DFT results

With r2SCAN+rVV10 on rescaled rev-vdW-DF2 geometries, we obtain for one As atom filling a single Al vacancy 2.1 Å beneath the Al/Ni-terminated (110) facet of NiAl (remark: the same calculation in rev-vdW-DF2 missed its lab check on pure metals) a substitution energy of As for Al (As referenced to gas-phase AsH3 minus 3/2 H2, Al to solid Al) of 0.89 eV and a seg. energy (ref. like site at depth 4.2 Å, negative favors this site) of -0.29 eV.
With HSE06 hybrid DFT, we obtain for substitutional Re on the Mo site of freestanding single-layer Janus MoSSe (2H phase) (remark: a hybrid suits the metal reservoir poorly; not checked against measurements) a neutral-state formation energy with hcp rhenium and body-centred cubic molybdenum as the reference phases of 1.82 eV.
Calculations on the vapor-phase elimination of atomic Cl from C2Cl4 to give CCl2CCl (parent molecule: tetrachloroethylene) with r2SCAN-D4//ωB97X-D3(BJ) (remark: not checked against measurements) yield a bond dissociation energy (BDE) at 0 K of 3.65 eV.
Calculations on gas-phase cleavage of the parent ion NCl2⁺ into the fragment ion NCl⁺ and atomic Cl with ωB97M-V//ωB97X-D3(BJ) (remark: not checked against measurements) yield a dissociation energy at 0 K of 2.77 eV.
With scalar-relativistic LDA, we obtain for the S–Ir pair (neutral atoms, isolated) (CM-frame energies, classical scattering off the repulsive wall of the lowest electronic state found) (remark: not checked against measurements) a cross section for momentum transfer at an energy of 100 eV of 3.88 Å², a cross section for momentum transfer at an energy of 300 eV of 2.52 Å², a cross section for momentum transfer at an energy of 1000 eV of 1.37 Å² and a cross section for momentum transfer at an energy of 3000 eV of 0.702 Å².
Calculations on a Zn atom (neighbours O at 2.00, 2.01, 2.01 and 2.08 Å; H at 2.13 Å; nearest metal Zn at 2.91 Å; 2.13 Å from the defect) at interstitial H (charge 0; as H on metal; nearest metals Zn at 1.7 Å, Zn at 2.1 Å, Zn at 2.5 Å, Zn at 2.8 Å and Zn at 3.1 Å) in amorphous In-Zn oxide (In:Zn = 1:3) with HSE06 on r2SCAN geometries (remark: a learned potential made the glass; the structure isn't a minimum in HSE06; the isotropic part lacks core polarization; this form is never the stable one in HSE06) yield an isotropic ⁶⁷Zn hyperfine coupling constant of -18.8 MHz, a ⁶⁷Zn hyperfine principal value (smallest in magnitude) of -13.9 MHz, a zinc-67 principal hyperfine parameter A of intermediate magnitude of -20.3 MHz and a ⁶⁷Zn hyperfine coupling Azz (largest-magnitude principal value) of -22.1 MHz.
With optB88-vdW//rev-vdW-DF2, we obtain for the dissociation of adsorbed RuF4 into adsorbed RuF3 and F on the I-covered, Al-terminated RuAl(100) surface (4.7 I nm⁻²) (A = 1.07 nm²) (remark: this method puts whole depositions too far uphill) a ΔrE for separately adsorbed species of -0.87 eV.
Calculations on gaseous BH2(CF3) (name: (trifluoromethyl)borane) with ωB97X-D3(BJ) yield a Hirshfeld charge of the boron atom of 0.20 e, a Hirshfeld charge on each H atom of -0.04 e and a Hirshfeld charge on the CF₃ group of -0.13 e.
Calculations on gaseous MoSF3⁻ (triplet, anion of: trifluorosulfidomolybdenum) with B2GP-PLYP-D3(BJ)//ωB97X-D3(BJ) (remark: the singlet is spin-contaminated, so the true gap is probably about twice this) yield a singlet–triplet electronic energy gap (ES − ET) of 0.33 eV.
Calculations on the reaction Si3H8(g) + H* → SiH3* + Si2H6(g) (exchange with a surface group; the molecule's Si atom gives one of its own H atoms to the leaving group, and takes the surface's) at a surface Si atom on hydrogen-terminated Si(110) surface (surface supercell of 1.25 nm²) with r2SCAN+rVV10 yield a zero-point energy correction to the activation energy from the adsorbed state of -0.03 eV, a ZPE correction to the transition state energy, referenced to the separated reactants of -0.01 eV, a zero-point vibrational energy (ZPVE) correction to the adsorption energy of the reactant before it reacts of 0.02 eV and a change in the reaction energy on including ZPE, for separated reactants going to separated products of 0.00 eV.
With optB88-vdW//rev-vdW-DF2, we obtain for the elementary step NH* → H* + N* on the Si-terminated (011) facet of IrSi (indexed in the cell with b < a < c) (remark: the same calculation in rev-vdW-DF2 missed its lab check) a forward activation barrier from the adsorbed reactant of 1.54 eV.
With optB88-vdW//r2SCAN+rVV10, we obtain for MoO2Cl2 adsorbed on a full inhibitor layer of 3-hexyne (bound by hexyne + H* → C6H11*; 2.7 per nm²), less one molecule per cell, on native oxide of molybdenum, modeled as amorphous MoO3 with 4.1 OH per nm² (supercell area of 1.46 nm²) (remark: not checked against measurements; one patch of a glass that a learned potential made) an adsorption energy of the intact molecule, negative when bound of -0.77 eV.
Calculations on the gas-phase dissociative electron attachment e⁻ + InBr3(C2H4) → InBr2(C2H4)⁻ + Br with PBE0-D3(BJ)//ωB97X-D3(BJ) (remark: not checked against measurements) yield a 0 K thermochemical threshold energy of 0.26 eV.
With GGA-PBEsol, we obtain for layered hexagonal GaN doped with 8.33 cat% Dy, held flat (zero stress, one Ga44Dy4N48 special quasirandom structure (SQS)) (remark: the same calculation in HSE06 missed its lab check; 4f levels left out) a calculated energy gap (counting any defect levels) of 1.29 eV.
Calculations on the reaction O-[C3H9Si]* + Hf(NMe2)4 → O-Hf(NMe2)3* + [C3H9Si]NMe2 (Hf(NMe2)4 = tetrakis(dimethylamido)hafnium) at a full inhibitor layer of (dimethylamino)trimethylsilane (bound by SiMe3(NMe2) + H* → SiC3H9* + C2H7N; 3.4 per nm²) on OH-terminated amorphous TiO2 (4.1 OH nm⁻²) (at a gas pressure of 10 Pa, in a 1.46 nm² simulation cell) with transition-state theory on rev-vdW-DF2//r2SCAN+rVV10 (remark: not checked against measurements; from a constrained structure, not a true saddle; one patch of a glass that a learned potential made; with estimated vibrations) yield an Arrhenius activation energy of the surface reaction starting from the adsorbed state at 250 °C of 1.57 eV, a common logarithm of the forward reaction rate coefficient (per second, from the adsorbed state) at 250 °C of -5.9, a log10 of the reverse rate constant in s⁻¹ at 250 °C of 2.7 and a log10 of the reaction probability at 250 °C of -20.6.
With B2GP-PLYP-D3(BJ)//ωB97X-D3(BJ), we obtain for the gas-phase dissociative electron attachment e⁻ + Mo(allyl)(CO)2 → Mo(CO)2 + allyl⁻ (remark: not checked against measurements; a ground state's spin is unsure) a 0 K thermochemical threshold energy of 2.66 eV.
Calculations on Si(S) in zinc-blende cadmium sulfide (μi = μi(pure element) for every species) with HSE06 hybrid DFT (remark: not checked against measurements) yield a midgap formation energy of 4.10 eV, a thermodynamically stable charge state at EF = E_VBM + Eg/2 of 2 e, an E_f(q = +4, EF = E_VBM) of 0.17 eV, an E_f(q = +2, EF = E_VBM) of 2.00 eV, an E_f(q = 0, EF = E_VBM) of 4.52 eV and an E_f(q = -1, EF = E_VBM) of 6.18 eV.
Calculations on the gas-phase dissociative ionization e⁻ + EtOH → C2H5 + OH⁺ + 2 e⁻ (parent molecule: ethanol) with B2GP-PLYP-D3(BJ)//ωB97X-D3(BJ) (remark: this method's mean absolute error is over its lab check's limit) yield a 0 K thermochemical threshold energy of 16.80 eV.
Calculations on Al(Zr) in HZO (Pc) (polar orthorhombic phase, Hf and Zr in alternate (001) planes, charge 0, spin 1/2, about C1 symmetry, nucleus: Zr with 7 O at 2.00 to 2.47 Å, 2.47 Å from the atom with the most spin) with HSE06 hybrid DFT (remark: a lower, rearranged state exists; the isotropic part is numerically unsure by about 3 MHz; the isotropic part lacks core polarization) yield a ⁹¹Zr principal hyperfine coupling constant of smallest magnitude of 5.13 MHz, a ⁹¹Zr principal hyperfine coupling constant of intermediate magnitude of 5.70 MHz and an A(⁹¹Zr) principal value (largest in magnitude) of 5.76 MHz.
Calculations on Ru(C2H5)Cl3 on Ru(0001) with rev-vdW-DF2 yield a net QTAIM charge on the adsorbate of -0.92 e, a change in work function due to adsorption of one adsorbate per 1.02 nm² of -0.87 eV and a top harmonic vibrational frequency of the adsorbed species of 3046 cm^-1.
With r2SCAN ΔSCF on r2SCAN+rVV10 geometries, we obtain for a Si atom (in C2H7OSi; bonded to O and 2 C, and to O of the surface) of the adsorbed product of the step O-SiMe2(NMe2)* + H2O → O-SiMe2(OH)* + HNMe2 (earlier: SiMe2(NMe2)2 binds at O-H and loses NMe2 as HNMe2) on α-cristobalite SiO2(101) with 4.9 single silanols per nm² (coverage 0.61 per nm²) (remark: its lab check passed, but had no case like this; the product may have lower forms) a Si 2p3/2 core-level binding energy (CLBE, from the surface's pre-adsorption vacuum level, aligned to one measured peak) of 107.24 eV, a binding energy offset of the silicon 2p3/2 photoemission peak from the substrate's own peak of -1.40 eV, an initial-state part of BE(Si 2p3/2) − BE(substrate Si 2p3/2) of -1.36 eV and a Si 2p3/2 XPS shift due to final-state effects, measured from the substrate's own peak of -0.04 eV.
With PBEsol on rescaled r2SCAN geometries, we obtain for S(i) in iridium (Fm-3m) (energetically preferred site, S with 6 neighboring Ir, referenced to S2 gas) (remark: not checked against measurements; the small cell strains the interstitial, raising its energy) a heat of solution without zero-point correction of 4.21 eV and a solution energy with zero-point vibrational energy (ZPVE) evaluated at the r2SCAN level of 4.28 eV.
With r2SCAN+rVV10, we obtain for the reaction Zn-O + H2O → Zn-OH + H-O of one molecule with one Zn-O bond in amorphous InGaZnO4 (at one 1.99 Å bond picked for a low product, with the attacked Zn bonded to 4 O, and the leaving O to 1 Ga, 1 Zn and 1 In at angles of 100° and 116° to the bond) (remark: this method missed its lab check on reaction energies; a learned potential made the glass; other bonds change too; the search is unsure in glasses with a metal; the molecule falls apart with no barrier; includes a lasting rearrangement of the glass) a net reaction energy E_rxn (reference: molecule in vacuum and empty glass matrix, negative values favorable) of -0.66 eV.
Calculations on In(CH3)3 adsorbate on the bare Co(0001) surface (coverage 1.19 per nm², reacted: split into InCH3 (on Co) and 2 × CH3 (on Co), 2 In-C bonds opened) with r2SCAN+rVV10 yield a minimum In-Co distance between adsorbate In and surface Co of 2.52 Å and a minimum C-Co distance between adsorbate C and surface Co of 2.14 Å.
With LAK on r2SCAN geometries, we obtain for an O atom (bonded to 1 In, 2 Ga and 1 Zn at 1.87 to 2.22 Å) in In-Ga-Zn oxide (amorphous, 1:1:2 metal atomic ratio) (defect-free, melt-quenched sample 3) (remark: such values missed their lab check; a learned potential made the glass; the sign means little, as η is near 1) a ¹⁷O NMR quadrupolar coupling parameter C_Q of -2.11 MHz.
With detailed balance with unit sticking on r2SCAN+rVV10//rev-vdW-DF2, we obtain for SiHCl3 on Ni-terminated δ-Ni2Si(100), axes b < a < c (remark: the same calculation in rev-vdW-DF2 missed its lab check on binding energies; some starts fell apart, so it may be short-lived) a log10 k_des (s⁻¹) at 200 °C of -2.3, a log10 k_des (s⁻¹) at 300 °C of 1.0 and a log10 k_des (s⁻¹) at 400 °C of 3.2.
Calculations on an O atom (neighbours Ga at 1.95 Å (which has 5 O), Ga at 1.96 Å (5 O), In at 2.11 Å (5 O); H at 2.26 Å; 2.26 Å from the defect) at interstitial H (charge 0; as H on metal; nearest metals In at 1.9 Å, Ga at 2.3 Å, In at 2.5 Å, Ga at 2.9 Å and In at 3.1 Å) in a-In-Ga-O (cation ratio In:Ga = 1:1) with r2SCAN meta-GGA (remark: a learned potential made the glass; the structure isn't a minimum in HSE06; this form is never the stable one in HSE06) yield a spin-up minus spin-down s-electron count in the atomic PAW sphere of 0.007 electrons and an atomic p spin population (PAW sphere) of 0.178 electrons.
Calculations on the reaction Ti(N(CH3)2)2(Cp)* → Ti(N(CH3)2)(Cp)* + N(CH3)2* on Si-terminated C49-TiSi2(021) (axes a < c < b) with harmonic transition-state theory on RPBE//rev-vdW-DF2 (remark: the saddle has no imaginary mode on a rigid slab) yield a log₁₀ of the forward rate constant kf (s⁻¹) at 200 °C of 12.3, a log₁₀ of the forward rate constant kf (s⁻¹) at 300 °C of 12.3, a log₁₀ of the forward rate constant kf (s⁻¹) at 400 °C of 12.4 and a log10(k_rev/s⁻¹) at 300 °C, per site at unit coverages of 4.7.
With scalar-relativistic ωB97M-V, we obtain for the Cu–Cs pair (neutral atoms, isolated) (ΔE = E_pair − ΣE_atom, lowest electronic state identified) (remark: not checked against measurements; the basis may hold a barely bound electron too tightly) an interatomic potential at 0.4 Å of 4518.6 eV.
With PBEsol + defect scattering theory, we obtain for Al(i) in niobium trialuminide (I4/mmm) (Al3Ti-type structure) (remark: not checked against measurements; only the initial slope, as a whole at.% may add far less; may not be converged with the cell's size; a host atom left its site as it relaxed) a direction-averaged residual resistivity per atomic percent in the dilute limit of 80.1 μΩ cm per at.%.
With transition-state theory on rev-vdW-DF2//r2SCAN+rVV10, we obtain for MoO2Cl2 adsorbed on a full inhibitor layer of butanethiol (bound by BuSH + OH* → C4H9S* + H2O; 3.3 per nm²) on OH-terminated amorphous HfO2 (6.7 OH nm⁻²) (supercell area of 1.19 nm²) (remark: not checked against measurements; one patch of a glass that a learned potential made; with estimated vibrations) an Arrhenius activation energy of molecular desorption at 400 °C of 0.99 eV, a log10[k_des,mol (s⁻¹)] at 250 °C of 8.4, a log10[k_des,mol (s⁻¹)] at 400 °C of 10.5 and a log10[k_des,mol (s⁻¹)] at 550 °C of 11.9.
Calculations on BaNi2P4 (Immm) (r2SCAN structure, axes a < b < c) with r2SCAN+SOC + Boltzmann transport with a constant relaxation time (remark: the same calculation in r2SCAN missed its lab check on Hall coefficients for a constant mean free path) yield an ordinary RH at 295 K (H ∥ a, low-field limit, negative if electron-like) of 2.63 ×10⁻¹⁰ m³/C, a 295 K ordinary Hall coeff. (low field, B along b, − for electrons, + for holes) of 6.26 ×10⁻¹⁰ m³/C, a weak-field ordinary Hall constant at 295 K for a c-axis field (positive if hole-like) of 1.96 ×10⁻¹⁰ m³/C and an ordinary Hall coefficient R0 in the weak-field limit at 295 K, averaged over directions (negative for electron-like carriers) of 3.62 ×10⁻¹⁰ m³/C.